AlAu5Mg [P4/mmm, No. 123], neutral Au vacancy (V_Au) (11-fold site), 28-atom cell; r²SCAN; N(E) within ~0.4 eV of EF 0.286 states/eV per atom
La3Zn8In3 [C2/m], neutral La-on-In antisite (8-fold site), 28-atom cell; r2SCAN+D3(BJ); N(E) within ~0.4 eV of EF 0.511 states/eV per atom
scandium monotelluride [P6_3/mmc, No. 194]; HISS; N(E) within ~0.4 eV of EF 0.459 states/eV per atom
Al4C5Zr2 [R-3m, No. 166]; AM05; N(E) within ~0.4 eV of EF 0.155 states/eV per atom
Cd2MgSe5Sn2 [Cm, No. 8], neutral Sn vacancy (V_Sn) (site 2 of 2), 30-atom cell; HSE06; N(E) within ~0.4 eV of EF 0.206 states/eV per atom
C2Nb2TiW [Pm, No. 6], N dopant on a C site (N_C) (next to 5 Nb and 1 Ti), 1 in 8; r²SCAN; N(E) within ~0.4 eV of EF 0.417 states/eV per atom
CoCuS2Y4 [Pm, No. 6]; WC; N(E) within ~0.4 eV of EF 0.678 states/eV per atom
Ni2Sb2Sr [P4/nmm, No. 129], neutral Sr vacancy (V_Sr), 30-atom cell; HSE06; N(E) within ~0.4 eV of EF 0.447 states/eV per atom